Computed values

Q: What does DFT-r2SCAN give for orthorhombic Ca6CuAg5 (Cmmm)?
A: The E_form is -0.23 eV/atom.

Q: What does DFT-r2SCAN give for monoclinic Pd3CuZn6 (P21/m)?
A: The E_form is -0.38 eV/atom.